Compound, Space group, System, Functional, Remark, Result
HfO2, Pca2_1, "V_Hf-H_i, q = -3, point group C1", PBEsol at r2SCAN's lattice, -, bond length H-O (at the defect) 0.980 Å; distance H···O (to the nearest acceptor that the defect's H faces) 2.279 Å
A-type La2O3, -, "H_i, q = +1, point group Cs", RPBE at r2SCAN's lattice, the structure may be metastable in r2SCAN, bond length H-O (at the defect) 0.982 Å; distance H···O (to the nearest acceptor that the defect's H faces) 1.965 Å
HfZrO4, Pc, "Sc_Hf-H_i, orthorhombic (polar), alternately stacked (001) planes of Hf and Zr, defect charge 0, C1 point symmetry", RPBE at r2SCAN's lattice, -, bond length H-O (at the defect) 0.977 Å; distance H···O (to the nearest acceptor that the defect's H faces) 2.045 Å
m-ZrO2, -, "Ca_Zr-H_i, q = -1, point group C1", PBEsol at r2SCAN's lattice, -, bond length H-O (at the defect) 1.017 Å; distance H···O (to the nearest acceptor that the defect's H faces) 1.666 Å
2H-MoS2, -, "O_S-H_i, 2H structure, cell fixed at measured values, net charge +1, local symmetry C_3v", RPBE, -, bond length H-O (at the defect) 0.979 Å
InGaZnO4, P2/m, "Al_Ga-H_i, ordered rows of Ga and Zn, defect charge +1, C1 (pseudo-Cs) symmetry", HSE06 at r2SCAN's lattice, -, bond length H-O (at the defect) 0.965 Å; distance H···O (to the nearest acceptor that the defect's H faces) 2.116 Å; mean distance from Al to 3 O neighbours (for the defect's Al) 1.820 Å
β-Ga2O3, -, "Mg_Ga-H_i, defect charge 0, Ga site with CN = 6, C1 point symmetry", HSE06 at r2SCAN's lattice, -, bond length H-O (at the defect) 0.974 Å; distance H···O (to the nearest acceptor that the defect's H faces) 1.93 Å
rock-salt MgO, -, "H_i, charge state +1, C_3v symmetry", RPBE at r2SCAN's lattice, -, bond length H-O (at the defect) 0.982 Å; distance H···O (to the nearest acceptor that the defect's H faces) 2.181 Å
rutile SnO2, -, "In_Sn-H_i, q = 0, point group C1", PBEsol at r2SCAN's lattice, -, bond length H-O (at the defect) 1.007 Å; distance H···O (to the nearest acceptor that the defect's H faces) 1.915 Å